1. CHCCCH2CHC* dissociation into CCHCH2CC* and CH* on Ir(111): r²SCAN+rVV10//rev-vdW-DF2 (remark: not checked against measurements) reaction energy relative to isolated adsorbed species, without coadsorbate interactions -0.25 eV
2. an isolated pair of neutral Ar and Ni atoms, lowest electronic state found, classical scattering by the repulsive part of the potential, by centre-of-mass energy: scalar-relativistic MP2 (remark: not checked against measurements; less sure, as one determinant describes the pair poorly; far from CCSD(T), as second order isn't enough) momentum-transport cross section for collisions at 100 eV 2.99 Å², momentum-transport cross section for collisions at 300 eV 1.80 Å², momentum-transport cross section for collisions at 1000 eV 0.971 Å², momentum-transport cross section for collisions at 3000 eV 0.465 Å²
3. substitutional N on the O site in amorphous In-Zn-O (In:Zn = 1:1), O site originally coordinated by three Zn (1.92, 1.96, 2.04 Å) and one In (2.21 Å), E_F at the CBM, referenced to ½N2 and ½O2: HISS (remark: a learned potential made the glass; not checked against measurements, and a related check on crystals missed; a single hole may be bound too weakly; one site in one model) charged-state formation energy (q = 0) 4.83 eV
4. densified amorphous SiO2, one He atom, at one cell's lowest site, centred 2.86 Å from the nearest atom of the undisturbed glass, closest contact He to O 2.87 Å, at rest: r²SCAN+rVV10 (remark: the glass is a bond-switching model) highest harmonic eigenfrequency of the guest with the glass immobilised 160 cm⁻¹, 2nd largest harmonic wavenumber of the guest species with the host immobilized 130 cm⁻¹, 3rd highest harmonic eigenfrequency of the guest with the glass immobilised 80 cm⁻¹
5. gaseous PhPO3H2⁺, doublet, cation of: phenylphosphonic acid: ωB97X-D3(BJ) shortest phosphorus–oxygen bond length 1.457 angstrom, maximum P–O bond length 1.587 angstrom, distance between bonded oxygen and hydrogen atoms 0.970 angstrom, distance between bonded phosphorus and carbon atoms 1.819 angstrom, smallest carbon-carbon bond distance 1.375 angstrom, longest C–C bond 1.445 angstrom
6. polar orthorhombic HfO2 containing Si on 6.25% of cation sites and uncompensated V_O on 3.12% of O sites, zero stress, single Hf30Si2O62 SQS cell, homogeneous polarization switching with polar and spacer layers interchanged: r²SCAN+rVV10 (remark: not checked against measurements) polarization reversal barrier 66.4 meV per formula unit, ΔE(reversed − initial), same dopant site occupancy 51.4 meV per formula unit, c-axis spontaneous polarization, half the polarization change on switching 42.5 μC/cm2
7. reactant complex of the gas-phase protolysis Rh(acac)(cod) + HCOOH → Rh(HCOO)(cod) + Hacac, singlet; Hacac: acetylacetone (enol), acac: acetylacetonate, cod: 1,5-cyclooctadiene: r²SCAN-D4//ωB97X-D3(BJ) (remark: not checked against measurements) H(298 K) − ΣH(free reactants, 298 K) -40.8 kJ/mol
8. a-InGaZnO (In:Ga:Zn = 1:3:6), H atom (neighbours Zn at 1.67 Å (which has 3 O), In at 2.32 Å (5 O); nearest O at 2.72 and 2.74 Å) at an O vacancy holding one H (charge 0; as H on metal; the missing O was bonded to 1 In, 2 Ga and 1 Zn; nearest metals Ga at 1.7 Å, Ga at 1.9 Å, Zn at 1.9 Å, In at 2.6 Å and Ga at 3.2 Å): LAK on r²SCAN geometries (remark: a learned potential made the glass; this form is never the stable one in HSE06) spin-up minus spin-down s-electron count in the atomic PAW sphere 0.056 electrons
9. aqueous cleavage of the Si-O bond of Si(OH)3-OH by H2O2 (keeping its O-O bond), associative pathway, 3 additional explicit waters, etchant concentration 1 mol/L: LC-ωPBE-D3(BJ)/SMD//B3LYP-D4 (remark: this method missed its lab check; the change with temperature is unreliable) log10 of the reaction rate per bond in 1/s from the Eyring equation at 80 °C with 1 M etchant -0.4
10. interstitial H near the interface of Al2O3 on As-terminated In0.5Ga0.5As(001), 0.3 Å into the amorphous Al2O3 from interface 2, the lower As-terminated (001) face of In0.5Ga0.5As against Al2O3, bonded to 1 O at charge +1, bonded to 2 Al at charge -1, Fermi level at the VBM of In0.5Ga0.5As, against H2 molecules: r2SCAN (remark: one site in one model; includes a wider rearrangement of the stack; the H stays a proton, with its electrons on the stack's own atoms; not checked against measurements) ΔH_f (q = 0) 0.92 eV
11. ZrNiAl (space group P-62m), r2SCAN structure: PBEsol ρ₀λ product along a (constant mean free path approximation) 92.0 ×10⁻¹⁶ Ω m², resistivity–mean free path product for transport along c, constant-λ approximation 9.43 ×10⁻¹⁶ Ω m², ratio λ/⟨σ⟩ of mean free path to direction-averaged conductivity (constant λ) 23.5 ×10⁻¹⁶ Ω m²
12. amorphous Ga2O3, O atom (bonded to 4 Ga; to 3 Ga without the defect; 2.65 Å from the defect) at interstitial H (charge -1; as a hydroxyl; nearest metals Ga at 2.4 Å, Ga at 2.4 Å, Ga at 2.8 Å, Ga at 3.2 Å and Ga at 3.4 Å): r2SCAN (remark: not checked against measurements; a learned potential made the glass; metals trap two of the electrons, and in HSE06 such forms are almost never as stable as charge +1; includes a lasting rearrangement of the glass; without the cell's charged background, about 0.2 eV higher per unit of positive charge; with the core hole its sign may differ) O 1s BE shift (initial state only) vs. mean O BE of the defect-free film -0.03 eV, O 1s BE shift (initial state only, same atom, defective minus pristine) -0.06 eV
13. short-circuited capacitor of tetragonal P4mm BaTiO3(001) with Co-terminated CoAl(001) electrodes, 16 cation planes thick, ending in TiO2 below and BaO above, CsCl-type CoAl strained to fit the film, abrupt single-domain model, polarized toward the top interface, planes counted from the interface that the polarization points away from: r²SCAN+rVV10 (remark: not checked against measurements) average atoms-in-molecules (AIM) charge per cation in cation layer 13 2.30 e, average atoms-in-molecules (AIM) charge per cation in cation layer 14 1.56 e, average atoms-in-molecules (AIM) charge per cation in cation layer 15 2.26 e, average atoms-in-molecules (AIM) charge per cation in cation layer 16 1.39 e
14. β-Si3N4(0001) covered with Cl (6.0 nm⁻²) and NH (6.0 nm⁻²), reaction Mo(CO)6 → Mo(CO)5* + CO, supercell area of 1.50 nm²: rev-vdW-DF2//r²SCAN+rVV10 (remark: r2SCAN+rVV10 missed its lab check on barriers) barrier height measured from the adsorbed state 1.57 eV, transition-state energy referenced to the reactants at infinite separation 1.25 eV
15. product complex of the gas-phase reaction Ru(C2H5)Cp(CO)2 + SiCl(OSiH3)3 → RuCpCl(CO)2 + Si(OSiH3)3(CH2CH3), singlet; second reactant: a molecular model of a chloride; surface modeled: silica: PW6B95-D3(BJ)//ωB97X-D3(BJ) (remark: not checked against measurements) H(298 K) − ΣH(free reactants, 298 K) -38.5 kJ/mol
16. aqueous conversion of [Ti(NH3)(OH)4] (trigonal bipyramidal, singlet) to [TiO(NH3)(OH)2] (tetrahedral, singlet), H₂O(l) used to balance the equation: LC-ωPBE-D3(BJ)/SMD//B3LYP-D4 with no outer waters (remark: not checked against measurements) standard Gibbs energy difference (products − reactants) at 25 °C 7.4 kJ/mol
17. gaseous bis(tert-butylimido)bis(dimethylamido)molybdenum (Mo(NtBu)2(NMe2)2), C atom (bonded to 3 H and N; one of 4 alike), isolated molecule: r²SCAN+rVV10 minimum bond distance r_min(C–H) 1.09 angstrom, max. C-H bond distance 1.10 angstrom, d_C-N 1.45 angstrom
18. fragmentation of surface-bound Mo(HCl)(NH2) into surface-bound Mo(NH2) and HCl on the (001) face of beta-Mo2N terminated by molybdenum and nitrogen: harmonic transition-state theory on RPBE//rev-vdW-DF2 (remark: only an estimate, as no saddle converged; further bonds break past the saddle) lg(k_fwd/s⁻¹) at 200 °C 10.9, lg(k_fwd/s⁻¹) at 300 °C 11.5, lg(k_fwd/s⁻¹) at 400 °C 11.8, lg(k_rev/s⁻¹) at 300 °C, site-normalised, unit coverages 13.1
19. moly disilicide (space group I4/mmm, no. 139), Mo vacancy hopping, self-diffusion, rich conditions limited only by precipitation of the pure elements or spontaneous vacancies, not by secondary compounds: RPBE on r²SCAN geometries (remark: the same calculation in r2SCAN missed its lab check; may not be converged with the cell's size; a structure wasn't relaxed in its final electronic state; diffusion in real samples may be far faster) diffusion activation energy at the equilibrium vacancy concentration under Mo-rich conditions 9.54 eV, diffusion activation energy at the equilibrium vacancy concentration under Si-rich conditions 8.16 eV
20. amorphous carbon-doped silicon oxide (SiCOH) with a methyl/Si molar ratio of two thirds (represented by Si27C18O45H54), reaction Si-O + H2O → Si-OH + H-O of one molecule with one Si-O bond, one site chosen for a low-lying TS, d(Si–O) = 1.63 Å, ∠Si–O–Si = 126°, 4 O on the attacked Si, 2 Si on the leaving O: transition-state theory on r²SCAN+rVV10 (remark: not checked against measurements; the glass is a bond-switching model; no tunnelling or back reaction) common logarithm of the preexponential factor A in s⁻¹ (T = 900 °C, zero-point contribution included) 11.8
21. the reaction cyclo[CH2CHCHCHCH2CHCHCH]* + O* → cyclo[CCHCH2CHCHCHCH2CH]* + OH* on Rh(111): r²SCAN+rVV10//rev-vdW-DF2 (remark: not checked against measurements; the slab's lower magnetic state isn't used) reaction energy relative to isolated adsorbed species, without coadsorbate interactions 0.31 eV
22. low-density amorphous InGaZnO4 (5.53 g/cm³), O atom (bonded to 3 In; 3.11 Å from the defect) at an O vacancy (charge 0; the missing O was bonded to 2 In and 2 Ga; nearest metals Ga at 1.7 Å, In at 1.8 Å, In at 2.4 Å, Ga at 2.5 Å and In at 3.3 Å): LAK on r²SCAN geometries (remark: such values missed their lab check; a learned potential made the glass) C_Q (e²qQ/h) of ¹⁷O 3.99 MHz
23. adsorbed CHCCHCO on Ru(10-11): rev-vdW-DF2 (remark: this method missed its lab check) adsorption energy E_ads (negative = bound) -5.24 eV, formation energy E_f with respect to gaseous CH4, H2O and H2 3.34 eV
24. molybdenum (space group Im-3m, no. 229), sheared along [11-1] on (112), cell otherwise free to relax: RPBE (remark: the same calculation in r2SCAN missed its lab check; in r2SCAN an instability sets in before the peak) ideal shear strength (first maximum of the true stress) 20.4 GPa